First-principles data

compound & space group & system & method & volume [Å³ per atom] \\
\hline
Ti2IrAl3 & Cmmm & - & DFT (r2SCAN) & 15.1 \\
WMo & Cmm2 & +1% biaxial strain in the (001) plane & EAM (force field) & 16.0 \\
trigonal Ti-Ir-Ga compound Ti$_{5}$Ir$_{3}$Ga$_{2}$ & No. 156 & - & DFT-PBEsol & 15.2 \\
rhombohedral TaZr$_{3}$C$_{2}$N$_{2}$ & No. 166 & +1% equibiaxial strain in (0001) & DFT (r2SCAN) & 12.2 \\